Calculated properties

PBEsol+DMFT at 600 K predicts that Co2SiO4 [Fd-3m] (kelvin: 600) has a magnetic-ion share of the DMFT DOS at the gap edge where that share is smaller (0 if gapless or if a wide band sets the gap) of 93 % and an average long-lived magnetic moment of the Co atoms from DMFT of 2.9 μB.

anisotropic Eliashberg theory in PBEsol gives Heusler AlNi<sub>2</sub>Zr a T<sub>c</sub> obtained by solving the anisotropic Eliashberg equations of 5.5 K.

r²SCAN gives Al<sub>2</sub>OsPt [P4/mmm] a magnetization M of 0.00 μB/atom.

r²SCAN gives CsO<sub>6</sub>TaW [Imma] a mean atomic volume of 15.6 Å^3/atom.